Calculated properties

Compound; Symmetry; Case; Theory; Remark; Result
ZrMoO5; Pm; biaxially strained by +2% in the (010) plane; LDA; -; "hole mass (harmonic mean over directions) 1.817 m_e; energy relative to the unstrained cell 10.56 meV/atom; mean in-plane stress, positive in tension 6.268 GPa"
chromium diphosphide; P6/mmm; -; PET-OMat-S (machine-learned potential); not the ground state; "elastic constant C11 65.79 GPa; elastic constant C12 240.4 GPa; elastic constant C13 76.47 GPa; elastic constant C33 147.7 GPa; elastic constant C44 -55.61 GPa"
ordered Si0.5Sn0.5; Imm2; -; revPBE; -; volume 28.5 Å³/atom
Sn2Si6C7Ge; P3m1; biaxially strained by -1% in the (0001) plane; PBEsol; -; volume 12.8 Å³/atom
ordered Sn0.5Ge0.5O2; Cmmm; under +2.25% shear between [100] and [001]; MACE-MPA-0 (machine-learned potential); -; "energy relative to the unstrained cell 2.402 meV/atom; shear stress 3.080 GPa"
Ti3Mo5N8; Pmm2; ε_[001] = +1.5%, uniaxial; r2SCAN+rVV10; -; density of states within about 0.4 eV of the Fermi level 0.311 states/eV per atom
PtNiAl3; P3m1; ε_[1-100] = +1.6%, uniaxial; LDA; -; density of states within about 0.2 eV of the Fermi level 0.218 states/eV per atom
ordered Mg0.25Zn0.75O; Amm2; -; PBEsol; doubtful; static permittivity 8.3
YAlO3; R32; -; PBE; -; mean electron mass 0.48 m_e
GeSiS4; I-4; -; PBEsol; -; mean electron mass 0.79 m_e
cadmium indium selenide; I-42m; -; PBE; -; energy of formation -0.59 eV/atom
Pb3SnS2Se2; Pmmm; -; PBE; -; bulk modulus 50 GPa